formula & symmetry & case & method & remark & result \\
\hline
orthorhombic MgGe2O5 & Cmcm, no. 63 & - & SevenNet-l3i5 (machine-learned potential) & - & formation energy -1.9 eV per atom \\
rhombohedral MoNaSO (11-20) surface & R3m, no. 160 & 4.6 Å slab & AM05 & doubtful: it includes the strain energy of another functional's geometry & surface energy 0.5 J/m² \\
monoclinic TaP4 (001) surface & C2/c, no. 15 & 8.3 Å slab & DFT-PBEsol & - & mean distance to the nearest neighbour 2.238 Å; distance between the film's outermost nuclei 6.670 Å; shortest distance between two atoms 2.187 Å \\
tetragonal Be2CaGe2 (100) surface & P4/nmm, no. 129 & 3.9 Å slab & RPBE+D3 & doubtful: it includes the strain energy of another functional's geometry & surface energy 1.1 J/m² \\
2H-AlP (11-20) surface & - & 3.9 Å slab & AM05 & - & electron affinity 3.6 eV \\
chalcopyrite BeSiAs2 & - & V_Si^×, 32-atom cell, μi = μi(pure element) & r2SCAN+D3(BJ) & doubtful: it includes the strain energy of another functional's geometry & formation energy 2.9 eV \\
cubic LaB6 & Pm-3m, no. 221 & La_i^×, 28-atom supercell & rSCAN & - & density of states within about 0.4 eV of the Fermi level 0.181 states/eV per atom \\
tetragonal SnS2 (110) surface & I-42d, no. 122 & 13.6 Å slab & DFT-r2SCAN & - & surface energy 0.6 J/m² \\